First-principles data

We ran AM05 on the (100) surface of Sr4Sb2O (I4mm) (12.3 Å film) and found that its E_vac − E_F is 2.11 eV.

When a neutral Au vacancy (VAu) (next to 10 Au and 2 Pt) in PtAu3 (Pmmm, orthorhombic) (32-site supercell) is calculated with r2SCAN, the density of electronic states g(E) within roughly 0.4 eV on either side of the Fermi level is 0.418 states/eV per atom.

We ran PET-OMat-S (machine-learned potential) on Ga2Al5P5As2 (Cm, monoclinic) and found that its G_VRH is 45.04 GPa, its E_Hill is 112.8 GPa, its Voigt-Reuss-Hill Poisson ratio ν_VRH is 0.252 and its Vickers hardness (empirical model) is 6.801 GPa.

We ran PBEsol on FeTa2O6 (C2/m, monoclinic) and found that its E_form is -2.40 eV atom⁻¹.

We ran HSE06 on Al3SbAs2 (Cmcm, orthorhombic) and found that its density of electronic states g(E) within roughly 0.4 eV on either side of the Fermi level is 0.229 states/eV per atom.

When Nb2Mo3S7Se3 (Cm, monoclinic) is calculated with HSE06+D3(BJ), the calculated E_gap is 0.00 eV.

We ran r2SCAN on the (100) surface of KBiO2 (C2/c) (12.8 Å film) and found that its ionization potential is 5.40 eV.

We ran SG4 on ordered MgS0.8Se0.2 (I4/mmm, tetragonal) and found that its calculated E_gap is 2.49 eV.

When CaPtAl2 (R3m, rhombohedral) is calculated with HSE06 (remark: doubtful: it includes the strain energy of another functional's geometry), the E_form is -0.87 eV atom⁻¹.

When the (101) surface plane of CaZn (Pm-3m, cubic) (t_film = 10.2 Å) is calculated with r2SCAN, the density of electronic states g(E) within roughly 0.2 eV on either side of the Fermi level is 0.769 states/eV per atom.

We ran HISS on Ta replacing Nb (TaNb) (next to 2 Mo, 4 Nb and 2 W) in Nb2WMo4 (Fmm2, orthorhombic) (12.5% Ta doping) and found that its density of electronic states g(E) within roughly 0.4 eV on either side of the Fermi level is 0.419 states/eV per atom.

When TaW5Mo6 (Immm) is calculated with HSE06 (remark: doubtful: it includes the strain energy of another functional's geometry), the E_form is -0.07 eV atom⁻¹.